Calculations on a neutral niobium-on-rhodium antisite (Nb(Rh)) in Nb2RhCo2 (P4/mbm, #127) (30-atom cell, chemical potentials of the pure elements) with hybrid DFT (HSE06) (remark: doubtful: it includes the strain energy of another functional's geometry) yield an E_form of 1.44 eV.

With r2SCAN+D3(BJ), we obtain for a neutral N vacancy (site 4 of 6) in Mg3Y2Si3N8 (Pm) (32-atom cell, from the pure elements) (remark: doubtful: it includes the strain energy of another functional's geometry) an E_form of 3.84 eV.

With SevenNet-0 (machine-learned potential), we obtain for a neutral S vacancy (next to 3 La) in BaLa2S4 (Cmcm) (28-atom cell, from the pure elements) an E_form of 3.41 eV.

Calculations on a neutral sulfur self-interstitial (S(i)) in Zr4AsN2S (P-6m2, #187) (32-atom cell, chemical potentials of the pure elements) with BEEF-vdW (remark: doubtful: it includes the strain energy of another functional's geometry) yield an E_form of 3.64 eV.

With MACE-MPA-0 (machine-learned potential), we obtain for a neutral Zn-on-Rh antisite (site 1 of 2) in Rh3Zn (I4/mmm) (32-atom cell, Zn-rich) an E_form of -0.49 eV.

Calculations on a neutral Zn-on-Au antisite (14-fold site) in CaAu6Zn6 (P6/mmm) (39-atom cell, from the pure elements) with r2SCAN+SOC (remark: doubtful: it includes the strain energy of another functional's geometry) yield an E_form of 0.44 eV.

Calculations on the neutral titanium vacancy (V(Ti)) (site 2 of 3) in Ti3TaWC5 (R3m, #160) (40-atom cell, chemical potentials of the pure elements) with r2SCAN+rVV10+SOC (remark: doubtful: it includes the strain energy of another functional's geometry) yield an E_form of 7.67 eV.

Calculations on a neutral gallium self-interstitial (Ga(i)) in Ga4NP2As (P3m1, #156) (32-atom cell, chemical potentials of the pure elements) with PET-MAD-S 1.6 (machine-learned potential) yield an E_form of 1.00 eV.

Calculations on the neutral nitrogen vacancy (V(N)) (next to 1 Al, 2 Sc and 3 Y) in Y3Sc4AlN8 (P2, #3) (32-atom cell, chemical potentials of the pure elements) with hybrid DFT (HSE06) (remark: doubtful: it includes the strain energy of another functional's geometry) yield an E_form of 3.54 eV.

With DFT (r2SCAN), we obtain for the neutral zinc vacancy (V(Zn)) (site 2 of 5) in Mg2CdZn5O8 (P3m1, #156) (64-atom cell, chemical potentials of the pure elements) an E_form of 6.19 eV.

With DFT (LDA), we obtain for the neutral magnesium vacancy (V(Mg)) in MgScGa (P31m, #157) (27-atom cell, chemical potentials of the pure elements) (remark: doubtful: it includes the strain energy of another functional's geometry) an E_form of 1.85 eV.

Calculations on the neutral silver vacancy (V(Ag)) in Pd5Ag2Bi (C2/m, #12) (32-atom cell, chemical potentials of the pure elements) with optPBE-vdW (remark: doubtful: it includes the strain energy of another functional's geometry) yield an E_form of 1.08 eV.